DFT results

r2SCAN+rVV10 gives an isolated Ru adatom on 2 ML of pseudomorphic Ni on Cu(111) (remark: not checked against measurements; the added element's arrangement is assumed) a hopping diffusion barrier in the easiest direction of 0.101 eV. PBEsol at r2SCAN's lattice predicts that the hydrogen-silicon pair (H_i–Si_Hf) in monoclinic HfO2 (charge +1, C1 symmetry, local vibrational mode: the 2nd highest of 6, a bend or wag of H across its bond to O) has a harmonic wavenumber of 1091 cm-1. r2SCAN predicts that a missing carbon atom (V_C) in 4H-SiC in P63mc (at the k site of C, total magnetic moment 0 μ_B for q = +2 and 1 μ_B for q = +1) (remark: such values missed their lab check) has a relaxation energy (charge +2, from the geometry of charge +1) of 0.57 eV, a Huang Rhys factor (charge +2, from the geometry of charge +1) of 12, an effective phonon energy (charge +2, along the +2/+1 configuration coordinate) of 42 meV, a relaxation energy (charge +1, from the geometry of charge +2) of 0.51 eV, a Huang Rhys factor (charge +1, from the geometry of charge +2) of 11 and an effective phonon energy (charge +1, along the +2/+1 configuration coordinate) of 40 meV. LAK on r2SCAN geometries predicts that an H atom (neighbours Zn at 1.67 Å (which has 4 O), In at 1.91 Å (5 O); nearest O at 2.31 and 2.31 Å) with the most spin in its sphere at interstitial H (charge 0; as H on metal; nearest metals Zn at 1.7 Å, In at 1.9 Å, Ga at 2.8 Å, Zn at 2.8 Å and In at 2.9 Å) in non-crystalline InGaZnO4 (remark: a learned potential made the glass; the structure isn't a minimum in HSE06; this form is never the stable one in HSE06) has a net s spin on the atom (in its PAW sphere) of 0.148 electrons. ωB97M-V//ωB97X-D3(BJ) predicts that the gas-phase dissociative electron attachment e⁻ + Rh(C5Me5)(cod) → Rh(cod) + C5Me5⁻ (cod: 1,5-cyclooctadiene) (remark: not checked against measurements) has a thermochemical threshold energy at 0 K of 2.69 eV. HSE06 ΔSCF on r2SCAN geometries gives a Ga atom (neighbours O at 1.77, 1.78 and 1.83 Å; nearest metal Ga at 2.90 Å; 2.96 Å from the defect) at an O vacancy (charge +2; the missing O was bonded to 1 In, 1 Ga and 2 Zn; nearest metals Zn at 2.4 Å, In at 2.5 Å, Zn at 2.7 Å, Zn at 2.9 Å and Ga at 3.0 Å) in amorphous mixed oxide of indium, gallium and zinc in the atomic proportions 1:1:2 (remark: not checked against measurements; a learned potential made the glass; includes a lasting rearrangement of the glass; without the cell's charged background, about 0.2 eV higher per unit of positive charge) a core-level Ga 2p binding-energy shift (relative to its element's mean in the defect-free film) of 1.15 eV. HSE06 predicts that iron replacing silicon (Fe_Si) in alpha-quartz SiO2 in P3221 (charge +1, spin 3/2, about C2 symmetry, nucleus: O with 2 Si at 1.60 to 1.63 Å, 4.22 Å from the atom with the most spin, mean of 2 alike, the lower in isotropic coupling's size of 2 such) has an isotropic ¹⁷O hyperfine coupling a of -0.65 MHz, an axial ¹⁷O hyperfine coupling b (A∥ = a + 2b) of -0.50 MHz, a quadrupole coupling eQVzz/h of ¹⁷O of -5.31 MHz, a field-gradient asymmetry η of 0.28, a net spin on the atom (in its Voronoi cell) of 0.004 electrons and a net p spin on the atom (in its PAW sphere) of 0.004 electrons. HISS gives V_O containing one H in amorphous In_3Ga_2Zn_1O_x (site-averaged) (remark: a learned potential made the glass; not checked against measurements; leaves out sites that trap nothing, so probably too deep for the whole film; some of its traps are shallow in r2SCAN, and may ionise in a larger cell) a transition level below conduction band (+1/-1) of -0.46 eV and a transition level below conduction band (+1/-1, after any downhill hop at each charge) of -0.50 eV. r2SCAN gives interstitial N segregated to the B20 CoSi(001)/TiN(111) interface with Ti termination of the TiN (areal solute density 1/1.15 nm⁻², commensurate 6:15 surface cells, θ = 0°, ε(TiN) = 1.5%, -2.4%) (remark: not checked against measurements; an idealized interface, with no sites tried inside the TiN; the host has moments that may be an artifact; the interface was relaxed in a higher electronic state) a segregation energy from an interstitial site in bulk CoSi (negative if bound) (most stable site) of -3.70 eV. r2SCAN predicts that an O atom (neighbours Ga at 1.81 Å (which has 4 O), Ga at 1.84 Å (4 O), Ga at 2.27 Å (4 O); 2.72 Å from the defect) at an O vacancy holding one H (charge 0; as H on metal; the missing O was bonded to 2 Ga and 1 Zn; nearest metals Ga at 1.8 Å, Ga at 2.0 Å, Zn at 2.1 Å, Ga at 2.9 Å and Ga at 3.6 Å) in amorphous In-Ga-Zn oxide (In:Ga:Zn = 1:4:1) (remark: a learned potential made the glass; it may ionize in a larger cell; this form is never the stable one in HSE06) has a net s spin on the atom (in its PAW sphere) of 0.015 electrons and a net p spin on the atom (in its PAW sphere) of 0.032 electrons. DD-RSH-CAM predicts that Si on O's site in Dy2O3 in Ia-3 (remark: an unsure finite-size correction; the host's gap may be too wide; 4f levels left out) has a transition level above valence band (+6/+5) of 2.82 eV and a transition level below conduction band (+6/+5) of 3.91 eV. RPBE//rev-vdW-DF2 predicts that Si-terminated TiSi(210) (lattice constants b < c < a) with adsorbed SiHBr2 (remark: the same calculation in rev-vdW-DF2 missed its lab check) has a formation energy (against HBr(g), SiH4(g) and H2(g)) of -2.02 eV. HISS gives Si_3≡Si• near SiO2 on Si0.75Ge0.25(001) strained to the Si lattice (0.8 Å deep in Si0.75Ge0.25, measured from interface 2) (remark: one site in one model; the same calculation in HSE06 failed its lab check on Si and SiC) an effective correlation energy U (charge 0) of 1.24 eV. rev-vdW-DF2 gives Zn_3 on single-layer WSe2 (lowest-energy structure found, unreacted with the surface) (remark: the same calculation in r2SCAN+rVV10 missed its lab check) a binding energy per atom against isolated adatoms (positive if bound) of 0.12 eV, an energy to detach one atom as an isolated adatom of 0.28 eV, an energy per atom relative to the bulk metal of 0.84 eV and a binding energy per atom against free atoms (positive if bound) of 0.27 eV. r2SCAN ΔSCF on r2SCAN+rVV10 geometries gives an N atom (in N2, which has no bond to the surface; bonded to N; one of 2 alike) of reacted N2O (split into N2 (with no bond to the surface) and O (on Si)) on Si(100)-(2×1), with one OH and one H on each dimer, and every OH on the same side of the row (coverage 0.85 per nm²) (remark: other products may be lower; less sure, as electrons probably drifted into a level that the hole pulls down; a charge-transfer final state, so the main line may lie higher) a core-level N 1s binding energy (from the vacuum level of the adsorbate-free surface, calibrated to one measured line) of 405.78 eV. ωB97M(2)//PBE0-D3(BJ) gives the gas-phase reaction GaCl2(OtBu) → GaCl2(OH) + Me2C=CH2 (remark: not checked against measurements) a reaction enthalpy at 298 K of 65.0 kJ/mol. transition-state theory on ωB97M-V//r2SCAN+rVV10 gives hydridodimethylaluminium adsorbed on amorphous Si3N4 with 4.3 NH2 and 4.3 NH per nm² (1.16 nm² cell) (remark: not checked against measurements; one patch of a glass that a learned potential made; the slab has a lower form) a Arrhenius activation energy of molecular desorption (250 °C) of 1.76 eV, a log10 of the rate constant of molecular desorption in s⁻¹ (150 °C) of -2.1, a log10 of the rate constant of molecular desorption in s⁻¹ (250 °C) of 1.9, a log10 of the rate constant of molecular desorption in s⁻¹ (350 °C) of 4.6 and a log10 of the rate constant of molecular desorption in s⁻¹ (450 °C) of 6.5. ωB97X-D3(BJ) predicts that gaseous Se(OH)(OiPr)⁻ (doublet, anion of: hydroxo(isopropoxo)selenium) has a Hirshfeld charge on the Se atom of -0.15 e, a Hirshfeld charge on the hydroxo ligand of -0.36 e, a Hirshfeld charge on the isopropoxo ligand of -0.49 e, a Hirshfeld spin population on the Se atom of 0.69, a Hirshfeld spin population on the hydroxo ligand of 0.15 and a Hirshfeld spin population on the isopropoxo ligand of 0.16. B2GP-PLYP-D3(BJ)//ωB97X-D3(BJ) gives the TaH2Cl2⁺ + Cl + 2e⁻ channel in electron ionization of gaseous TaH2Cl3 (remark: not checked against measurements) a thermochemical threshold energy at 0 K of 11.88 eV. r2SCAN with HSE06 band edges + a polaron self-interaction correction predicts that Li on Mg's site in MgO in Fm-3m (remark: the host's gap may be too narrow; this method missed its lab check) has a transition level above valence band (0/-1) of 1.21 eV and a transition level below conduction band (0/-1) of 5.32 eV. Measurements on MgO (Fm-3m) find a defect level above the valence band of 0.6 eV (for Li, acceptor on Mg site, hole release energy) and a defect level above the valence band of 0.69 eV (single crystal, for Li, acceptor, Li on Mg site, thermal activation energy, thermally stimulated depolarisation). harmonic transition-state theory on RPBE//rev-vdW-DF2 gives the elementary step CH2NH2* + * → CH2* + NH2* on Si-terminated NbSi2(10-12) a log10 of the forward rate constant in s⁻¹ (200 °C) of 2.0, a log10 of the forward rate constant in s⁻¹ (300 °C) of 4.1, a log10 of the forward rate constant in s⁻¹ (400 °C) of 5.6 and a log10 of the backward rate constant in s⁻¹ (300 °C, per site at unit coverages) of -4.5. ωB97M-V/SMD//B3LYP-D4 predicts that the second transition state in the aqueous cleavage of the Si-H bond of Si(SiH3)(SnH3)(OH)-H (a cluster model of SiGeSn) by HF (3 further explicit waters, etchant at 1 mol/L, associative path; at this point: Si-H breaks and H transfer) has a Si-H Wiberg bond order (bond to the leaving group) of 0.36, an intrinsic atomic orbital charge on the central Si of 0.94 e and an intrinsic atomic orbital charge on the leaving H of -0.29 e. r2SCAN+rVV10 predicts that a free-standing (-111) film of 5 cation layers cut from monoclinic (P21/c) ZrO2 (with 2 × (O replaced by NH) on each face per 44 Å² cell) (remark: not checked against measurements) has an effective coordination number in cation layer 1 (counted from the surface, mean of both faces) of 6.0, an effective coordination number in cation layer 2 (counted from the surface, mean of both faces) of 6.8 and an effective coordination number in cation layer 3 (counted from the surface, mean of both faces) of 6.7. HSE06 predicts that the vacancy-fluorine pair (V_O–F_O) in C-type Sc2O3 (lowest-energy configuration for each charge state) (remark: not checked against measurements) has a relaxation volume (charge -1, Fermi level at the valence band top) of 6.0 Å³, a relaxation volume (charge -1, Fermi level at the conduction band bottom) of 4.7 Å³, a slope of the formation energy with tensile biaxial strain in the (001) plane (charge -1, Fermi level at the valence band top, minimum over orientations) of -82 meV/%, a slope of the formation energy with tensile biaxial strain in the (001) plane (charge -1, Fermi level at the valence band top, maximum over orientations) of -73 meV/%, a slope of the formation energy with tensile strain under uniaxial stress along [110] (charge -1, Fermi level at the valence band top, minimum over orientations) of -60 meV/% and a slope of the formation energy with tensile strain under uniaxial stress along [110] (charge -1, Fermi level at the valence band top, maximum over orientations) of -3 meV/%. HSE06 on r2SCAN+rVV10 geometries gives antipolar orthorhombic (Pbca) Hf0.5Zr0.5O2 with Y on 6.25% of the cation sites and compensating vacancies on 1.56% of the O sites (clamped to the polar phase's (111) plane at -1% biaxial strain, in its own lowest orientation, one quasi-random Hf15Zr15Y2O63 cell) (remark: not checked against measurements) an energy relative to the polar Pca21 film of -7.0 meV per formula unit. r2SCAN-D4//PBE0-D3(BJ) predicts that the gas-phase reaction CH3C(O)CHO → CH3CO + HCO (remark: not checked against measurements) has a reaction enthalpy at 298 K of 282.1 kJ/mol. r2SCAN+SOC predicts that delta′-Al3Li in Pm-3m (remark: not checked against measurements) has a product ρλ of resistivity and mean free path (constant mean free path) of 8.16 ×10⁻¹⁶ Ω m². r2SCAN + one-dimensional multiphonon theory with HSE06 coupling predicts that lithium replacing indium (Li_In) in c-In2O3 (In site type: 6 × O at mean 2.19 Å, spin polarization 1 μB at q = -1 and 0 μB at q = -2) (remark: one charge is never the lowest (negative U); the host also self-traps holes; from an extrapolated curve; near or past the s-wave limit, so it only shows fast capture; such values missed their lab check badly, and real capture can be far faster) has a direct multiphonon capture cross-section at 300 K (hole capture at charge -2) of 7.6e-14 cm². LAK + defect scattering theory gives Rh on Si's site in TiSi2 in Fddd (with a the shortest axis and c the longest) (remark: not checked against measurements) a residual resistivity in the dilute limit (averaged over directions) of 37.2 μΩ cm per at.%. non-spin-polarized r2SCAN+rVV10//rev-vdW-DF2 predicts that the reaction COH* → OH* + C* on IrSi(011) (remark: the same calculation in rev-vdW-DF2 missed its lab check; these minima needn't be the lowest) has a forward barrier from the local minimum just before the transition state of 1.034 eV and a reverse barrier from the local minimum just after the transition state of 1.148 eV. r2SCAN gives O vacancy with added N near the amorphous SiO2/amorphous InGaZnO4 interface (model 2) (in the amorphous InGaZnO4, 1.3 Å away from interface 2) (remark: one site in one model; a lower structure may be missing; includes a wider rearrangement of the stack; not checked against measurements) a passivation reaction energy (negative if exothermic) exchanging atoms with N2 molecules (Fermi level at mid-gap of amorphous InGaZnO4) of 2.30 eV and a passivation reaction energy (negative if exothermic) from NH3, releasing 3/2 H2 (Fermi level at mid-gap of amorphous InGaZnO4) of 3.29 eV. HSE06 on r2SCAN+rVV10 geometries gives rutile-type TiO2 with 1 substitutional Be on the Ti sublattice and 1 vacancy on the O sublattice per 16-formula-unit cell (lowest-energy configuration found, zero stress, space group P1) (remark: not checked against measurements; the rutile cell is partly reconstructed; the rutile cell can't hold a distortion that may lower it) a calculated band gap of 3.60 eV.